Calculated properties

At the scalar-relativistic MP2 level, an isolated pair of neutral Be and Si atoms (lowest electronic state found, head-on collision, by centre-of-mass energy) (remark: not checked against measurements) shows a minimum approach distance at an energy of 1000 eV of 0.2403 Å and a minimum approach distance at an energy of 3000 eV of 0.1273 Å.

At the r2SCAN+rVV10//rev-vdW-DF2 level, the elementary step CHCHCCHCH* + * → CHCHCCH* + CH* on Cu(111) (remark: the same calculation in rev-vdW-DF2 missed its lab check) shows an activation barrier relative to the adsorbed reactant of 2.21 eV.